According to SevenNet-l3i5 (machine-learned potential), LiO6PbScSn (space group R3) has a shear modulus (Hill average) of 55.54 GPa, a Young's modulus (Hill average) of 143.0 GPa, an elastic constant C11 of 203.7 GPa, an elastic constant C12 of 87.86 GPa, an elastic constant C13 of 67.47 GPa and an elastic constant C33 of 166.3 GPa.
At the WC level, B1 TeZn shows a density of states within about 0.2 eV of the Fermi level of 0.528 states/eV per atom.
At the r²SCAN level, Ga5InSb6 (space group P3m1) (-3% biaxial strain in the (10-10) plane, other dimensions held) shows an energy relative to the unstrained cell of 23.04 meV/atom and a mean in-plane stress, positive in tension of -4.386 GPa.
At the HSE level, IrNbTaTi (space group F-43m) shows a bulk modulus of 228 GPa.
At the MACE-MPA-0 (machine-learned potential) level, Nb6As5P (space group P-62m) (on the lattice of Mo6As5P) shows a lowest optical phonon at the zone centre (negative if imaginary) of 129.2 cm⁻¹.
At the r²SCAN level, zinc-blende CoN (-1.5% uniaxial strain along [110]) shows a density of 6.493 g/cm³, a mean distance to the nearest neighbour of 1.818 Å, a shortest distance from N to its first shell of neighbours of 1.818 Å, a longest distance from N to its first shell of neighbours of 1.828 Å and a mean transverse strain of 0.606 %.
According to revTPSS, Ag2CdZrTe4 (space group I-42m) (remark: doubtful: it includes the strain energy of another functional's geometry) has a formation energy of -0.25 eV/atom.
According to HSE, ordered Na0.5Li1.5SrTe2 (space group Cm) has a calculated smallest direct gap of 3.395 eV.
According to PET-OMAD-S (machine-learned potential), AsInTeZn (space group R3m) has a volume of 28.2 Å³/atom.
At the r²SCAN level, NbPtSe6Ti (space group P3m1) (remark: doubtful: it includes the strain energy of another functional's geometry) shows a formation energy of -0.89 eV/atom.
According to HSE, PtV5 (space group Cmmm) has a density of states within about 0.2 eV of the Fermi level of 0.598 states/eV per atom.
At the GFN1-xTB (tight binding) level, Zr2Se (space group P63/mmc) (+1.5% biaxial strain in the (11-20) plane, other dimensions held) (remark: doubtful: it relaxed to a cell whose proportions differ from the given one's by over 8%) shows a lowest optical phonon at the zone centre (negative if imaginary) of 28.25 cm⁻¹.
According to r²SCAN, Ga3AlN2As2 (space group R3m) has a density of states within about 0.2 eV of the Fermi level of 0.108 states/eV per atom.
According to HSE, CaSnN2O8 (space group C2/m) (remark: without LO-TO splitting) has a highest zone-center phonon of 1177 cm-1.
According to HSE, Cu6PdPt (space group P4/mmm) has a formation energy of -0.18 eV/atom.
At the r2SCANh+SOC level, ordered Rb0.5K0.5ZnP (space group P-3m1) shows a calculated band gap of 1.67 eV.
According to EAM (force field), Al4Ni2TaTi (space group Pmm2) (-1% uniaxial strain along [001]) (remark: doubtful: it relaxed to a cell whose proportions differ from the given one's by over 8%) has an energy relative to the unstrained cell of 0.280 meV/atom and a uniaxial stress, positive in tension of -0.567 GPa.
According to rVV10, ordered Hf0.5Zr0.25Ti0.25S2 (space group Pm) has a volume of 22.3 Å³/atom.
At the WC level, LaRu2P2 (space group I4/mmm) shows a calculated band gap of 0.00 eV. Experiment gives it a band gap of 0 eV (a metal, no gap).
According to LDA, CNNb2Ti6 (space group Fm-3m) (remark: doubtful: it includes the strain energy of another functional's geometry) has an energy of mixing from Ti3NbN and Ti3NbC in the Pm-3m structure of -7.849 meV/atom.
According to r²SCAN, AlHf4Ni (space group I422) has a bulk modulus of 125 GPa.
According to HISS, AsCdPd5 (space group P4/mmm) (on the lattice of Pd5InAs) has a density of states within about 0.2 eV of the Fermi level of 0.237 states/eV per atom.
According to HSE, BaGa3In (space group I4mm) has a calculated band gap of 0.00 eV.
According to r²SCAN, Cl6Cs2LiTl (space group Fm-3m) (+1% biaxial strain in the (001) plane) has a density of 3.983 g/cm³, a mean distance to the nearest neighbour of 2.812 Å, a shortest distance from Li to its first shell of neighbours of 2.561 Å, a longest distance from Li to its first shell of neighbours of 2.662 Å and a strain normal to the (001) plane of -0.920 %.